formula  space group  functional  volume [Å³/atom]
PbAl2ZrO6  P-3m1  r2SCAN+rVV10  12